Simulation summary

When an O atom (bonded to 2 In and 2 Zn; 2.23 Å from the defect) at an O vacancy (charge +2; the missing O was bonded to 5 Zn; nearest metals Zn at 2.0 Å, Zn at 2.1 Å, Zn at 2.1 Å, Zn at 2.5 Å and Zn at 2.5 Å) in amorphous In-Zn mixed oxide with a molar In-to-Zn ratio of 1:2 is calculated with r2SCAN (remark: such values missed their lab check; a learned potential made the glass; includes a lasting rearrangement of the glass), the ¹⁷O quadrupolar coupling constant C_Q is 2.52 MHz and the electric-field-gradient (EFG) asymmetry η is 0.44.
When an O atom (bonded to 2 Ga and 1 Zn at 1.82 to 1.95 Å) in amorphous Ga-Zn mixed oxide with a molar Ga-to-Zn ratio of 1:2 (defect-free, melt-quenched sample 3) is calculated with HSE06 on r2SCAN geometries (remark: such values missed their lab check; a learned potential made the glass), the ¹⁷O quadrupolar coupling constant C_Q is 5.06 MHz.